First-principles data

* fluorinated hexagonal wurtzite (P6_3mc) ZnO(10$\bar{1}$0) with 11.9 F/nm², top Zn atom (originally bonded to 4 F and 1 O) carrying 1 en (en = ethylenediamine), 1.34 nm² supercell: r2SCAN+rVV10 (remark: the surface is metastable, as it has a lower form) q$_{Bader}$(Zn) 1.34 e, sum of the Bader charges of the ligands 0.32 e, outward shift of the Zn atom 0.03 Å, bond length from the Zn atom to its nearest bonded surface atom 1.88 Å, remaining back-bond count of the Zn atom to the surface 3